First-principles data

BH$_{3}$* → BH$_{2}$* + H* on Mo(321) / rev-vdW-DF2 (remark: this method missed its lab check) / activation barrier from the adsorbed reactant 0.03 eV / energy of the transition state relative to the gas-phase reactant -2.85 eV